Zn3V2O8 [Cmce], P substituting for Zn (site 1 of 2), 1 in 6 by PBEsol -> energy of substitution 2.68 eV
Nb2Ru3Al [P4/mmm], (110) surface, 8.8 Å film by PBEsol -> surface energy per unit area 2.30 J/m2
Lu2ZrO5, (001) surface slab, approximately 11 Å thick, indexed in the ordered unit cell, with Sc on the outermost Lu sites by r2SCAN -> CBM depth below vacuum 1.41 eV
TaMoReSe6, As substituting for Se (next to 1 Mo and 2 Re) in a sheet, 1 in 18 by HSE06 (remark: doubtful) -> CBM depth below vacuum 5.04 eV
monoclinic Mg2RuCoSb2 [C2/c, No. 15], V_Co^0, 24-site supercell by r2SCAN -> density of states within about 0.4 eV of the Fermi energy 0.508 states/eV per atom, spin polarisation near the Fermi level 2.86 %, total spin moment per cell 2.244 μ_B, largest on-site spin moment 0.918 μ_B
Ti3RuZn2 [P4/mmm] by MACE-MPA-0 (machine-learned potential) -> lowest optical phonon frequency at Γ (imaginary shown as negative) 104.5 1/cm
PtCuZn3Sn2 [P63/mmc] by r2SCAN+rVV10 -> density of states within about 0.4 eV of the Fermi energy 0.244 states/eV per atom
hexagonal BaPd6Ge4 [P-6m2, No. 187], V_Ge^0 (10-fold site), 33-site supercell by PBEsol -> density of states within about 0.4 eV of the Fermi energy 0.428 states/eV per atom
tetragonal TaFe2Pt [I-4m2, No. 119] by HSE06 -> density of states within about 0.2 eV of the Fermi energy 0.355 states/eV per atom, spin polarisation near the Fermi level -35.30 %, largest on-site spin moment 2.941 μ_B
monoclinic Hf3Ta4C7 [C2/m, No. 12], V_Ta^0 (site 2 of 2), 42-site supercell by HSE06 -> density of states within about 0.4 eV of the Fermi energy 0.162 states/eV per atom
cubic InSnBi [F-43m, No. 216] by LDA (remark: doubtful: it includes the strain energy of another functional's geometry) -> E_f 0.12 eV/atom
stannite-type Cu2CdSnTe4, P_Te, substitution level 1/16 by r2SCAN -> energy of substitution 0.66 eV
Ba2Cu3O5 [Immm], (010) surface, 3.9 Å film by HSE06 (remark: doubtful: it includes the strain energy of another functional's geometry) -> surface energy per unit area 0.47 J/m2
monoclinic Sr4Cu4Si3Ge5 [Cm, No. 8] by GAM -> density of states within about 0.4 eV of the Fermi energy 0.352 states/eV per atom
D022 niobium trialuminide, Zn_Nb, substitution level 1/9 by r2SCAN -> energy of substitution 3.21 eV
tetragonal Ba4As2O [I4mm, No. 107], (100)-oriented surface, 5.1 Å slab by vdW-DF-cx -> IP 1.49 eV